LiHTaNbO6 [R3]
functional: PBE
conduction-band effective mass: 1.54 mₑ

ordered Ga0.5Al0.5P [P-4m2]
functional: optB88-vdW
conduction-band effective mass: 0.19 mₑ

Cu2InAlSe4 [P-3m1], +2.25% uniaxial strain along [11-20], other dimensions held
functional: PBEsol+D3
remark: doubtful
conduction-band effective mass: 0.30 mₑ

In2GeHfO7 [Cm]
functional: PBEsol
conduction-band effective mass: 0.36 mₑ

LuYAl2O6 [R32]
functional: PBEsol
conduction-band effective mass: 1.47 mₑ

MgZn6O7 [Imm2]
functional: PBE
conduction-band effective mass: 0.17 mₑ

In2BN3 [P3m1]
functional: WC
remark: doubtful: the gap is so narrow that the bands may be inverted
conduction-band effective mass: 0.07 mₑ

ordered K0.5Li0.5NbO3 [R3m], +0.8% biaxial strain in the (0001) plane
functional: SCAN
conduction-band effective mass: 1.86 mₑ

21R-SiC [R3m], +0.75% uniaxial strain along [0001]
functional: PBE+D3(BJ)
conduction-band effective mass: 0.52 mₑ
lab value: unstrained SiC (alpha, wurtzite, P63mc): electron mass 0.6 m_e (300 K)

InSc5N6 [P-6m2]
functional: LDA
conduction-band effective mass: 0.59 mₑ

LaAgHf2O6 [P4/mmm]
functional: PBEsol
conduction-band effective mass: 0.40 mₑ

Li2Nb4O11 [C2/m], at 9 GPa
functional: PBE+D3(BJ)
remark: doubtful
conduction-band effective mass: 1.13 mₑ

ordered Hf0.25Zr0.25Ti0.5O2 [C222]
functional: PBEsol
conduction-band effective mass: 0.74 mₑ

NaCrSe2 [R-3m]
functional: LDA
conduction-band effective mass: 0.34 mₑ

PbFCl-type CaFCl, +1.2% biaxial strain in the (100) plane
functional: AM05
conduction-band effective mass: 0.80 mₑ

ScGe2SbTe5 [P3m1], +0.5% biaxial strain in the (10-10) plane
functional: LDA
remark: doubtful: the k-points may have missed a band edge, or a crossing of bands
conduction-band effective mass: 0.46 mₑ